Calculated properties

α-PbO2-structured TiO2 with 1 Zn replacing Ti and 1 vacant O site for every 12 formula units (relaxed to zero stress, lowest-energy configuration sampled, SG P1) was studied in r2SCAN+rVV10 (remark: not checked against measurements; the α-PbO2-type cell's phonons weren't tested), where its mean Ti–X distance (X = bonded atom) equals 1.930 Å, its ECN of Ti equals 5.3, its mean Zn–X distance (X = bonded atom) equals 1.993 Å and its ECN of Zn equals 5. A Zn atom (bonded to 4 O at 1.91 to 2.18 Å) in amorphous In-Ga-Zn oxide (In:Ga:Zn = 5:1:6) (defect-free, quenched sample 1) was studied in r2SCAN with semicore states (remark: such values missed their lab check; a learned potential made the glass; the sign means little, as η is near 1), where its ⁶⁷Zn NMR quadrupolar coupling parameter C_Q equals -24.6 MHz. F(O) in rutile stannic oxide was studied in r2SCAN with HSE06 band edges + a hydrogenic model with r2SCAN's band mass (remark: the host's gap may be too narrow; this method missed its lab check), where its ε(0/+1) − E_v equals 2.83 eV and its E_c − ε(0/+1) equals 0.02 eV. the reaction Ni(Me-amd)2* → Ni(Me-amd)* + Me-amd* on Al/Ni-terminated NiAl(110) precovered with 4.9 CN per nm² (1.64 nm² cell, Me-amd: N,N'-dimethylacetamidinate) was studied in r2SCAN+rVV10//rev-vdW-DF2 (remark: the same calculation in rev-vdW-DF2 missed its lab check on clean surfaces' barriers; the saddle has no imaginary mode on a rigid slab; the barrier may be too low, as DFT didn't follow the whole path; it binds differently on the clean surface; the clean surface's cell may differ in width), where its ΔΔE_TS (covered − clean, each vs. gas phase) equals 0.38 eV. Within optB88-vdW//rev-vdW-DF2, the reaction SiHCl* → SiH* + Cl* on Si-terminated HfSi(210) (axes b < c < a) (remark: not checked against measurements) is found to have a reaction energy with each species adsorbed separately of -0.21 eV. Within scalar-relativistic r2SCAN, an isolated pair of neutral Ga and Rb atoms (lowest electronic state found, the interaction energy over the bare nuclei's repulsion) (remark: not checked against measurements) is found to have a ratio of the interatomic potential to the unscreened nuclear Coulomb repulsion at 1.2 Å of 0.00441, a ratio of the interatomic potential to the unscreened nuclear Coulomb repulsion at 1.3 Å of 0.00326, a ratio of the interatomic potential to the unscreened nuclear Coulomb repulsion at 1.4 Å of 0.00242, a ratio of the interatomic potential to the unscreened nuclear Coulomb repulsion at 1.5 Å of 0.00180, a ratio of the interatomic potential to the unscreened nuclear Coulomb repulsion at 1.6 Å of 0.00134 and a ratio of the interatomic potential to the unscreened nuclear Coulomb repulsion at 1.8 Å of 0.000754. P(Si)-O(i) in alpha-quartz silicon dioxide (P3221) (minimum-energy configuration at every charge state) was studied in HSE06 (remark: not checked against measurements), where its relaxation volume for q = -1, E_F at the VBM equals 14.2 Å^3, its relaxation volume of the defect with charge -1, electron chemical potential at the CBM equals -2.6 Å^3, its sensitivity of the defect formation energy to biaxial tensile strain in the (001) plane, charge state -1, electron chemical potential at the VBM equals -117 meV/%, its dE_f/dε for uniaxial stress ∥ [100] (ε > 0 in tension, q = -1, E_F = E_VBM, min. over orientations) equals -63 meV/% and its maximum strain derivative of the defect formation energy over orientations, uniaxial tension along [100], charge state -1, Fermi level at the VBM equals -51 meV/%. An F atom (bonded to P; accepting 2 H bonds from O; one of 4 alike) of intact adsorbed PF5 on hydroxylated α-Al2O3(0001) (15.3 bridging OH/nm²) (adsorbed at a surface density of 0.73 × 10¹⁴ per cm²) was studied in PBEsol ΔSCF on r2SCAN+rVV10 geometries (remark: its lab check passed, but had no case like this; at best metastable, as a reacted form is lower; a bond of the surface opens), where its BE(F 1s) relative to E_vac of the surface prior to adsorption (single-line experimental calibration) equals 690.84 eV. Within r2SCAN+rVV10, the reaction Si2H5* → SiH(SiH3)* + H* (decomposition of an adsorbed fragment; the group's H moves to a surface Si atom that is three or more bonds from its site, and its Si atom bonds to a surface Si atom that is bonded to its site) at the two atoms of one dimer (Si-Si2H5 and Si-H) on otherwise clean Si0.5Ge0.5(001)-2×1, strained to the lattice of Si (−2.0%) (2.36 nm² cell) (remark: this method missed its lab check on barriers; a lower path may exist; a spin crossing wasn't calculated; a structure isn't fully relaxed; one random arrangement of the alloy) is found to have a barrier height of 1.14 eV, a backward reaction barrier of 0.84 eV and an E_a,overall (largest energy increase from any state to a later one) of 1.14 eV. Within PBEsol, Zr-doped CaTiO3 perovskite (1 Zr replacing Ti per 8 f.u.) (relaxed to zero stress) (remark: not checked against measurements) is found to have an E − 0.875 E(perovskite CaTiO3) − 0.125 E(perovskite CaZrO3) of 38.8 meV per formula unit. a bilayer of WSSe (Se-W-S from the bottom) on MoSe2 sliding from AbA BcB to AbA CaC stacking (sites lettered from the bottom, anions in capitals, strained to a common lattice) was studied in HSE06-D3(BJ) on r2SCAN+rVV10 geometries (remark: not checked against measurements), where its change in the electrostatic potential offset (upper vacuum plateau minus lower) equals 78.2 mV and its switchable 2D polarization (half the absolute change in out-of-plane dipole moment per unit area) equals 0.346 pC/m. Within HSE06-D3(BJ)//r2SCAN+rVV10, the reaction GeCl2(g) → GeCl2* (addition to dangling bonds; the Ge atom bridges the two sites) at the two atoms of one dimer (bare Ge and bare Ge) on clean Ge(001) 2×1 (2.56 nm² supercell) (remark: not checked against measurements) is found to have a reaction energy from separated reactants to product of -1.44 eV. Within HSE06 on r2SCAN geometries, P63mc ZnO containing 1.2×10²¹ cm⁻³ of Br_O substitutional defects (2.78% of O sites) (non-SOC calculation, ordered array of neutral impurities, host at its undoped r2SCAN lattice constants) (remark: not checked against measurements) is found to have a doping-induced valence band edge shift (aligned at the host cores) of -0.004 eV, a band-unfolding weight of the VBM state of 93 %, a Br share of the VB edge of 0.7 %, an energy shift of the bottom of the conduction band on doping, with the cores of the host atoms lined up of -0.108 eV, an unfolded weight at the conduction band edge E_c of 97 % and a Br contribution to the conduction band minimum of 1.0 %. Ag migration by the vacancy mechanism in Al (Fm-3m) (path: the lowest for long-range travel, on Al's site, paired with a vacancy of Al) was studied in RPBE (remark: the same calculation in PBEsol missed its lab check), where its lowest principal value of the migration dipole tensor, P_saddle − ⟨P_ground⟩ with the ground state averaged over its orientations (positive when it dilates the lattice) equals -0.1 eV, its intermediate principal value of the saddle-point elastic dipole tensor relative to the orientation-averaged ground state (positive = expansive) equals 0.9 eV and its largest eigenvalue of ΔP_ij = P_ij(saddle) − ⟨P_ij(ground state)⟩ averaged over orientations (positive for lattice expansion) equals 4.3 eV. decomposition of adsorbed (CH3)2NNH2 to adsorbed N(CH3)2 and adsorbed NH2 on Ir(111) with 9.7 preadsorbed F atoms per nm² (supercell area of 1.03 nm²) was studied in rev-vdW-DF2 (remark: this method missed its lab check on clean surfaces' barriers; the barrier may be too low, as DFT didn't follow the whole path), where its activation energy from the adsorbed reactant equals 0.83 eV, its E_a of the reverse step, with the products adsorbed apart as the reference equals 1.25 eV and its ΔΔE_TS (covered − clean, each vs. gas phase) equals -1.34 eV. Within optB86b-vdW, a parallel MoS2 bilayer at 50% of the in-plane displacement from AbA BcB to AbA CaC (+1% in-plane biaxial strain, sites labeled bottom to top, uppercase for anions and lowercase for cations) (remark: not checked against measurements; sensitive to the choice of valence shells) is found to have a stacking energy relative to AbA BcB of 16.07 meV per unit cell and a spacing of the atomic planes bounding the van der Waals gap of 3.140 Å. An unsupported (111) film with a thickness of 1.32 nm, made of cubic metallic rhodium (Rh) (Fm-3m) (d = 6 ML, current parallel to [10-1], T = 300 K) was studied in r²SCAN (remark: not checked against measurements; magnetic here, unlike the bulk, perhaps spuriously; functionals differ widely on its moments), where its conductance per unit width in the ballistic limit equals 31.3 G₀/nm, its Sharvin conductance per unit cross section G_Sh/A equals 1.84 ×10¹⁵ S/m², its area-normalized ballistic conductance relative to bulk equals 0.794, its conductivity relative to bulk at the same constant relaxation time equals 0.650 and its relative contribution of the majority spin channel to the total ballistic conductance equals 47 %. Ti(cyclo[CCHCHCHCHCH]) adsorbed on Si/Ti-terminated Ti5Si3(0001) was studied in rev-vdW-DF2 (remark: this method missed its lab check; the program warned about an electronic state), where its formation energy (reference species: Ti(s), CH4(g), H2(g)) equals 4.59 eV. Within harmonic transition-state theory on rev-vdW-DF2, the reaction Al(CH3CH(CH2)CH3)2(iPr-amd)* → Al(CH3CH(CH2)CH3)(iPr-amd)* + CH3CH(CH2)CH3* on Al-terminated θ-CuAl2(001) (iPr-amd: N,N'-diisopropylacetamidinate) (remark: this method missed its lab check on barriers) is found to have a log₁₀ of the forward rate constant k_f (s⁻¹) at 200 °C of 1.4, a log₁₀ of the forward rate constant k_f (s⁻¹) at 300 °C of 3.2, a log₁₀ of the forward rate constant k_f (s⁻¹) at 400 °C of 4.4, a common logarithm of the rate constant of the back reaction in s⁻¹ per site, at 300 °C and unit coverages of -0.1 and a log10 of the reactive sticking coefficient at 300 °C of -6.3. Within LAK, hexagonal GeLi2Zn (P63/mmc) (r2SCAN-relaxed structure) is found to have a ρλ along the a axis at constant λ of 39.4 ×10⁻¹⁶ Ω m², a ρ₀λ product along c (constant mean free path approximation) of 163 ×10⁻¹⁶ Ω m² and a ρ·λ (constant-MFP model, with ρ taken as 3/Tr σ) of 52.7 ×10⁻¹⁶ Ω m². one Ru atom on a perfect GaS monolayer without a substrate was studied in HSE06+rVV10 on r2SCAN+rVV10 geometries (remark: the same calculation in r2SCAN+rVV10 missed its lab check; the highest hop lies on one face, not in the crossing), where its transition-state energy relative to the isolated atom, for passage through the sheet equals -1.25 eV. Within ωB97M(2)//PBE0-D3(BJ), the gas-phase reaction CH3C(O)CHO → OCHCO + CH3 (remark: not checked against measurements) is found to have an enthalpy of reaction at 298 K of 351.2 kJ mol⁻¹. Within PBE0-D3(BJ)//ωB97X-D3(BJ), the gas-phase dissociative electron attachment e⁻ + CH2(SiMe3)2 → (CH3)3SiCHSi(CH3)3 + H⁻ (parent molecule: bis(trimethylsilyl)methane) (remark: not checked against measurements) is found to have a thermochemical threshold at 0 K of 3.46 eV. Within PW6B95-D3(BJ)//ωB97X-D3(BJ), gas-phase silyl group transfer between Rh(CH2CHCH2)(CO)2 and Si2H6 producing Rh(SiH3)(CO)2 and SiH3CH2CHCH2 (remark: not checked against measurements) is found to have a ΔH_TS (298 K, singlet, step 1 of 2, vs. separated reactants) of 25.6 kJ mol⁻¹.